First-principles data

amorphous InGaZnO4 of low density (4.75 g/cm³), O atom (bonded to 2 Ga and 1 Zn; 2.50 Å from the defect) at interstitial H (charge -1; as a hydroxyl; nearest metals Zn at 2.5 Å, In at 2.8 Å, Ga at 2.9 Å, In at 2.9 Å and Ga at 3.5 Å) by LAK on r2SCAN geometries (remark: such values missed their lab check; a learned potential made the glass; it may ionize in a larger cell; metals trap two of the electrons, and in HSE06 such forms are almost never as stable as charge +1; includes a lasting rearrangement of the glass) → ¹⁷O quadrupolar coupling constant C_Q 3.12 MHz